Calculated properties

DFT-PBEsol gives InGa6As6Sb (R3m) (at 8 GPa) (remark: doubtful: the gap is so narrow that the bands may be crossed or inverted) a calculated band gap of 0.04 eV.
HSE12s gives C6H18F2N2Pd (C2/m) a calculated band gap of 4.92 eV.
BEEF-vdW predicts that CrV2CN2 (Fmmm) (+1% biaxial strain in the (001) plane) has a calculated band gap of 0.00 eV.
DFT-r2SCAN gives Ba7GaBi2O2 (I4/mmm) a calculated band gap of 0.00 eV.
LMBJ predicts that Sr2AuAsO6 (C2/m) (-1.5% biaxial strain in the (010) plane) has a calculated band gap of 2.65 eV.
DFT-r2SCAN gives Ru5Pt3 (C2/m) (on the lattice of Fe5Pt3) a calculated band gap of 0.00 eV.
DFT (LDA) gives MgPb4S5 (R-3m) (-1.5% uniaxial strain along [11-20], other dimensions held) a calculated band gap of 0.16 eV.
DD-r2SCANH predicts that thiourea (CH4N2S) phase VI (at 1 GPa) has a calculated band gap of 5.73 eV.